Simulation summary

Calculations on Ba4CaZn (P4/mmm) with AM05 yield a calculated bandgap of 0.0 eV.

Calculations on the (0001) Au2Sb surface (P6_3/mmc) (film 17.1 angstroms in thickness) with HSE06 yield a calculated bandgap of 0.0 eV.

Calculations on the (11-20) surface of Al4NP3 (R3m) (7.4 Å film) with r²SCAN yield a calculated bandgap of 2.0 eV.

Calculations on a sheet of MoO2Cl2 (Pmc2_1) (1L nanosheet) with LAK yield a calculated bandgap of 2.6 eV.